Compound	Space group	Case	Functional	Calculated band gap [eV]
monoclinic MgAu2F8	C2/m, No. 12	two-dimensional crystal, 2-layer	HSE06+D3	4.01